Al-doped HfO2/SiO2 on Si(001), Si dangling bond (backed by two Si and one O) (charge +1; 1.0 Å into the Si from the Si/SiO2 interface at the channel's upper face; nearest its centre are Si at 0.0 Å, O at 1.6 Å and Si at 2.3 Å) in a stack; PBEsol on HSE06 geometries (remark: atoms' shifts narrowly missed their lab check; one small model of the interface); initial-state Si 2p binding-energy shift caused by the defect (mean over 2 atoms 3.9 Å from the defect's centre): 0.41 eV; initial-state Si 2p binding-energy shift caused by the defect (mean over 2 atoms 4.0 Å from the defect's centre): 0.32 eV; initial-state O 1s binding-energy shift caused by the defect (mean over 2 atoms 4.1 Å from the defect's centre): 0.33 eV; initial-state Si 2p binding-energy shift caused by the defect (one atom 4.2 Å from the defect's centre): 0.29 eV
SiO2 on Si(001) (model 3), Si vacancy (charge +1; spin moment 1 μB; 4.8 Å into the Si from the interface; nearest its centre are Si at 1.9 Å, Si at 2.0 Å and Si at 2.4 Å) in a stack; PBEsol on HSE06 geometries (remark: atoms' shifts narrowly missed their lab check; one small model of the interface); initial-state Si 2p binding-energy shift caused by the defect (mean over 2 atoms 3.9 Å from the defect's centre, the highest in value of 3 sorts there): 0.36 eV; initial-state Si 2p binding-energy shift caused by the defect (one atom 4.3 Å from the defect's centre): 0.17 eV